DFT results

According to PBE, a Si(i)^{×} center in triclinic Co4NiSi10 (P-1) (supercell size: 30 atoms, reference: pure elements) has a defect formation enthalpy ΔHf of 2.52 eV.
At the HSE06@PBE level, AlBNP (P3m1) shows a calculated electronic band gap of 2.12 eV.